Calculated properties

formula; space group; case; method; remark; result
GeO; Pbcm, #57; positive charge carriers (holes); HSE06 with spin–orbit coupling; -; "Seebeck coefficient at 900 K and a carrier concentration of 1e+18 cm⁻³ 734 μV/K; Seebeck coefficient at 900 K and a carrier concentration of 1e+19 cm⁻³ 535 μV/K; Seebeck coefficient at 900 K and a carrier concentration of 1e+20 cm⁻³ 338 μV/K; Seebeck coefficient at 900 K and a carrier concentration of 1e+21 cm⁻³ 151 μV/K"
KHSiO3; Cmce; -; DFT-r2SCAN; has imaginary modes; "phonon ω_min (imaginary modes negative) -798 1/cm; maximum phonon wavenumber 2812 1/cm; highest long-wavelength LO phonon frequency ω_LO 2793 1/cm"